DFT results

We ran HSE06 on r²SCAN geometries on an O atom (bonded to 1 In, 1 Ga and 2 Zn; to 1 In, 1 Ga and 1 Zn without the defect; 2.92 Å from the defect) at an O vacancy holding one H (charge +1; as H on metal; the missing O was bonded to 1 In, 1 Ga and 2 Zn; nearest metals Zn at 1.7 Å, Zn at 1.8 Å, Ga at 2.1 Å, In at 3.0 Å and Zn at 3.2 Å) in amorphous phase of InGaZnO4 (3 K/ps quench) (remark: such values missed their lab check; a learned potential made the glass; includes a lasting rearrangement of the glass) and found that its ¹⁷O quadrupolar coupling constant C_Q is -2.35 MHz. We ran HSE06 on r²SCAN geometries on an O atom (bonded to 2 In and 1 Ga; 2.63 Å from the defect) at interstitial H (charge -1; as H on metal; nearest metals Ga at 1.8 Å, In at 1.8 Å, In at 2.9 Å, Ga at 3.0 Å and Ga at 3.3 Å) in amorphous indium-gallium oxide (2:1 In:Ga) (remark: such values missed their lab check; a learned potential made the glass; usually not the lowest form at this charge; the sign means little, as η is near 1) and found that its ¹⁷O quadrupolar coupling constant C_Q is -4.16 MHz.